Within DFT-r2SCAN, intermetallic Sr₂Ni₄InSn₃ (P4̄m2) is found to have a DOS at EF with SOC of 0.64 per eV per atom.

Y₅CTe₅ (C2/m) was studied in r2SCAN+rVV10, where its DOS at EF with SOC equals 0.26 per eV per atom.

Y6Mg23Sb (Fm-3m) was studied in DFT-r2SCAN, where its DOS at EF with SOC equals 0.62 per eV per atom.

Within r2SCAN+U+rVV10, the mercury molybdenum fluoride Hg₃MoF₆ (C2/m) is found to have a DOS at EF with SOC of 0.08 per eV per atom.

Within DFT-r2SCAN, intermetallic Ta₉W (P2₁/m) is found to have a DOS at EF with SOC of 1.12 per eV per atom and an E_coh with spin-orbit coupling of 7.54 eV atom⁻¹.

Within DFT-r2SCAN, V6WMo (Amm2) is found to have a DOS at EF with SOC of 1.10 per eV per atom.

Within DFT-r2SCAN, the platinum arsenide Pt₅As (C2/m) is found to have a DOS at EF with SOC of 0.63 per eV per atom.

the scandium magnesium platinum silicide ScMgPt₅Si₂ (P4/mmm) was studied in DFT-r2SCAN, where its DOS at EF with SOC equals 0.44 per eV per atom and its E_coh with spin-orbit coupling equals 5.42 eV atom⁻¹.

intermetallic Zr₃Au₂Zn₉ (Immm) was studied in DFT-r2SCAN, where its DOS at EF with SOC equals 0.41 per eV per atom.

intermetallic Hf₂ZnAl₃ (R3̄m) was studied in DFT-r2SCAN, where its DOS at EF with SOC equals 0.34 per eV per atom and its E_coh with spin-orbit coupling equals 4.55 eV atom⁻¹.

Within DFT-r2SCAN, the nickel gold sulfide NiAuS₂ (P6₃/mmc) is found to have a DOS at EF with SOC of 0.39 per eV per atom.

Sc3Zr2Sb3 (P63/mcm) was studied in DFT-r2SCAN, where its DOS at EF with SOC equals 0.52 per eV per atom.

the lanthanum copper antimonide La₂CuSb₄ (P4̄m2) was studied in r2SCAN+rVV10, where its DOS at EF with SOC equals 0.36 per eV per atom.

Within DFT-r2SCAN, intermetallic Ta₄W₃Cr (P4/mmm) is found to have a DOS at EF with SOC of 0.75 per eV per atom and an E_coh with spin-orbit coupling of 7.08 eV atom⁻¹.

Within r2SCAN+rVV10, the rubidium rhenium sulfide Rb₂ReS₄ (Pnma) is found to have a DOS at EF with SOC of 0.44 per eV per atom.

Within DFT-r2SCAN, Y2NiIr4P3 (P-4m2) is found to have a DOS at EF with SOC of 0.30 per eV per atom and an E_coh with spin-orbit coupling of 5.84 eV atom⁻¹.

AuSbTe (P3m1) was studied in r2SCAN+rVV10, where its DOS at EF with SOC equals 0.38 per eV per atom.

intermetallic VRh₂Pt (Ama2) was studied in DFT-r2SCAN, where its DOS at EF with SOC equals 0.78 per eV per atom and its E_coh with spin-orbit coupling equals 5.54 eV atom⁻¹.

MgWRu2 (P4/mmm) was studied in DFT-r2SCAN, where its DOS at EF with SOC equals 0.33 per eV per atom and its E_coh with spin-orbit coupling equals 5.51 eV atom⁻¹.

Within DFT-r2SCAN, intermetallic TiPt₉Al₂ (P4/mmm) is found to have a DOS at EF with SOC of 0.52 per eV per atom and an E_coh with spin-orbit coupling of 5.63 eV atom⁻¹.

Within DFT-r2SCAN, the lanthanum scandium platinum germanide La₂ScPt₄Ge₃ (P4̄m2) is found to have a DOS at EF with SOC of 0.71 per eV per atom.

the lanthanum platinum antimonide La₃Pt₃Sb₄ (I4̄3d) was studied in r2SCAN+rVV10, where its DOS at EF with SOC equals 0.73 per eV per atom.

intermetallic YRhSn₃ (I4mm) was studied in DFT-r2SCAN, where its DOS at EF with SOC equals 0.30 per eV per atom.

Within r2SCAN+rVV10, KTe₂I₈ (C2/m) is found to have a DOS at EF with SOC of 0.10 per eV per atom.

intermetallic ScHf₂Ti₃ (P6̄2m) was studied in DFT-r2SCAN, where its DOS at EF with SOC equals 0.67 per eV per atom and its E_coh with spin-orbit coupling equals 4.93 eV atom⁻¹.

Ba8AgAu5 (I-4) was studied in DFT-r2SCAN, where its DOS at EF with SOC equals 0.85 per eV per atom.

the niobium platinum sulfide Nb₂PtS₆ (C2/m) was studied in r2SCAN+rVV10, where its DOS at EF with SOC equals 0.13 per eV per atom and its E_coh with spin-orbit coupling equals 5.12 eV atom⁻¹.

the magnesium tantalum aluminum boride Mg₂TaAlB₈ (P6/mmm) was studied in DFT-r2SCAN, where its DOS at EF with SOC equals 0.17 per eV per atom and its E_coh with spin-orbit coupling equals 5.68 eV atom⁻¹.

the hafnium platinum germanide HfPt₇Ge₂ (I4/mmm) was studied in DFT-r2SCAN, where its DOS at EF with SOC equals 0.26 per eV per atom.

the yttrium bismuth ruthenium oxide YBiRuO₆ (P3̄1c) was studied in DFT-r2SCAN, where its DOS at EF with SOC equals 0.23 per eV per atom.

Within DFT-r2SCAN, intermetallic Pd₃AuGa (P1̄) is found to have a DOS at EF with SOC of 0.40 per eV per atom.

the hafnium vanadium iron boride Hf₂VFe₅B₂ (P4/mbm) was studied in DFT-r2SCAN, where its DOS at EF with SOC equals 0.36 per eV per atom and its E_coh with spin-orbit coupling equals 5.49 eV atom⁻¹.